rev-vdW-DF2 run on α-cristobalite SiO2(101) slab bearing 4.9 single silanols (≡Si-OH) per square nanometer of surface, band of the O-H stretch of hydrogen-bonded OH2 bonded to Mg (one mode per cell) at the reacting site before the step Mg-O-H* + HfCl4 → Mg-O-HfCl3* + HCl (earlier: MgCp2 binds at O-H and loses Cp as CpH, then H2O replaces the grafted group's Cp with OH, releasing CpH), 1.6 nm² cell (remark: such values missed their lab check in r2SCAN+rVV10; other bonds also changed, which the equation doesn't show) finished: harmonic wavenumber = 3121 cm-1